Computed values

Q: What does LDA give for In3BN4 in No. 8?
A: The mean distance from the B site to its 4 nearest neighbours is 1.736 Å.

Q: What does PBE give for In5BN6 in No. 8?
A: The mean distance from the B site to its 4 nearest neighbours is 1.656 Å.

Q: What does PBE give for B3Al3As3Bi2Sb in No. 8?
A: The mean distance from the B site to its 4 nearest neighbours is 2.334 Å.

Task: estimate the PBE result for In2BAlN4 in Cm.
Answer: mean distance from the B site to its 4 nearest neighbours 1.725 Å

Task: estimate the PBE result for Ga5BAs6 in No. 8.
Answer: mean distance from the B site to its 4 nearest neighbours 2.159 Å

Q: What does PBE give for BAlN2 in Cm?
A: The mean distance from the B site to its 4 nearest neighbours is 1.662 Å.

Q: What does PBE give for In4BAl3N8 in Cm?
A: The mean distance from the B site to its 4 nearest neighbours is 1.797 Å.

Q: What does PBEsol give for In4B2P3Sb2As in No. 8?
A: The mean distance from the B site to its 4 nearest neighbours is 2.045 Å.